Formula & Space group & System & expt. & Functional & Computed band gap [eV] \\
\hline
NaAuGeSe$_{2}$ & P2/c & - & - & r2SCAN & 1.04 \\
Cs$_{2}$Li$_{2}$TiTe$_{4}$ & C222 & - & - & DD-RSH-CAM & 2.69 \\
Cs2AgTaSe4 & Fddd & - & - & rVV10 & 2.08 \\
2H-GaS & - & applied [1$\bar{1}$00]–[0001] shear of +1.2% & unstrained GaS (P63/mmc): band gap = 2.5 eV & GW (G0W0 from HSE06) & 2.96 \\